DFT results

Compound, Space group, Case, Functional, Computed band gap [eV]
orthorhombic InIr2Y2, #71, +3% biaxial strain in the (100) plane, optB88-vdW, 0.0
AgGa7, Fm-3m, -, PBEsol, 0.0